First-principles data

am-SiO2 with a surface F concentration of 4.1 at./nm², N atom (bonded to 2 C, and to Si of the surface) of intact adsorbed pyridine, surface coverage 0.69 nm⁻² by HSE06 ΔSCF on r²SCAN+rVV10 geometries (remark: not checked against measurements; one small patch, and a learned potential made the glass; the surface is metastable, as it has a lower form) => core-level N 1s binding-energy shift (relative to N bonded to 2 C in gaseous pyridine) 1.65 eV
beta-silicon nitride, gold-for-silicon substitution, charge -1, atom: N with 2 Si at 1.65 Å and 1 Au at 2.22 Å, 2.2 Å from the defect by r²SCAN ΔSCF (remark: such values missed their lab check; the ground state's spin is unsure) => ΔEB(N 1s) relative to the same site in the perfect lattice -2.36 eV, N 1s core-level binding energy shift relative to the average over N sites in the perfect crystal -2.26 eV, initial-state contribution to the N 1s core-level shift relative to the same site in the perfect crystal -1.74 eV, screening contribution to the N 1s binding-energy shift with respect to the corresponding site in the pristine crystal -0.62 eV
amorphous HfO2 surface at a coverage of 6.7 OH per nm², N atom (bonded to 2 C and Sn; one of 2 alike) of intact adsorbed Sn(NMe2)4, surface coverage 0.84 nm⁻² by HSE06 ΔSCF on r²SCAN+rVV10 geometries (remark: not checked against measurements; one small patch, and a learned potential made the glass; at best metastable, as a reacted form is lower; a bond of the surface opens) => XPS chemical shift of N 1s relative to nitrogen bonded to 2 C and Sn in gaseous tetrakis(dimethylamino)tin -0.84 eV
Ru(0001), with a quarter layer of O in hcp hollows (2×2), N atom (bonded to C and N, and to Ru of the surface) of intact adsorbed 1,2,4-triazole, coverage 0.99 per nm² by RPBE ΔSCF on r²SCAN+rVV10 geometries (remark: not checked against measurements) => core-level N 1s binding-energy shift (relative to N bonded to C and N in gaseous triazole, after adding the adsorbate-free surface's work function) -0.65 eV